Computed values

When SrYAgSeTe2 [Cmcm] is calculated with HLE16, the effective mass of electrons is 0.73 m_e.
When Sn$_2$Sc$_6$O [#225] is calculated with mBEEF, the formation enthalpy is -1.06 eV per atom.
We ran PBEsol on Ti$_2$VSiC$_4$ [#156] (remark: without LO-TO splitting) and found that its highest Γ-point phonon frequency is 774 cm⁻¹.
We ran PET-OMat-S (machine-learned potential) on ZnPb$_3$Se$_4$ [#123] (remark: without LO-TO splitting) and found that its highest Γ-point phonon frequency is 181 cm⁻¹.
When Pt$_3$Rh$_2$La [#65] is calculated with PBEsol, the volume per atom is 17.7 A^3/atom.
When GaAlBSb3 [Imm2] is calculated with MACE-MPA-0 (machine-learned potential) (remark: without LO-TO splitting), the highest Γ-point phonon frequency is 397 cm⁻¹.
When PtSnS$_4$ [#164] (P = 1 GPa) is calculated with r²SCAN+D3(BJ), the volume per atom is 20.2 A^3/atom.
We ran PBEsol on BiK$_3$Se$_4$ [#65] and found that its volume per atom is 30.4 A^3/atom.
We ran SevenNet-l3i5 (machine-learned potential) on Al$_2$CuAuSe$_4$ [#82] (remark: without LO-TO splitting) and found that its highest Γ-point phonon frequency is 330 cm⁻¹.
We ran r²SCAN+rVV10 on GeSc$_2$Te$_4$ [#160] and found that its cell parameter a is 4.081 Å, its c-axis length is 43.07 Å, its D$_{calc}$ is 5.397 g/cm³ and its mean nearest-neighbour distance is 2.842 Å.
When ZnAuZr$_2$ [#47] is calculated with PBEsol, the cell parameter a is 3.084 Å, the lattice parameter b is 4.020 Å, the c-axis length is 5.927 Å, the D$_{calc}$ is 10.05 g/cm³ and the mean nearest-neighbour distance is 2.926 Å.
When TlNaI$_2$ [#160] is calculated with PET-MAD-S 1.6 (machine-learned potential), the formation enthalpy is -1.20 eV per atom.
We ran r²SCAN+rVV10 on Ti$_2$HfTe$_6$ [#162] (under biaxial strain of -1% in the (0001) plane) and found that its average DOS within approximately ±0.2 eV of the Fermi level is 0.397 states/eV per atom, its E$_{strain}$ is 1.724 meV/atom and its avg. in-plane stress (+ = tension) is -0.932 GPa.
When tetradymite-type Hf2PTe2 [R-3m] is calculated with rVV10, the wavenumber of the lowest-lying optical phonon at the Brillouin zone centre (negative if imaginary) is 64.19 cm⁻¹.
When Ag4Zn [Immm] is calculated with LDA, the wavenumber of the lowest-lying optical phonon at the Brillouin zone centre (negative if imaginary) is 51.38 cm⁻¹.
We ran PBEsol on NbSi [P213] and found that its resistivity ρ at 300 K is 44.8 μΩ cm.